{"compound": "ditantalum nitride", "space_group": "P-31m, no. 162", "system": "substitutional Ga impurity at the Ta site, element-rich limits at μ_i = μ_i(pure element) or where a vacancy formation energy reaches zero, other compounds neglected", "method": "optB86b-vdW on r2SCAN geometries", "remark": "not checked against measurements", "defect formation energy of dissolved Ga, Ta-rich chemical potentials, bulk Ga reference [eV]": 2.46, "defect formation energy of dissolved Ga, N-rich chemical potentials, bulk Ga reference [eV]": 0.91}
{"compound": "cubic zinc sulphide", "system": "interstitial H atom paired with an interstitial H atom, charge 0, D2d symmetry, local vibrational mode: the 2nd highest of 4, mainly a rattling of the whole H2 molecule, 2-fold degenerate", "method": "HSE06 at r2SCAN's lattice", "harmonic vibrational frequency (64-site supercell, single k-point) [cm^-1]": 790}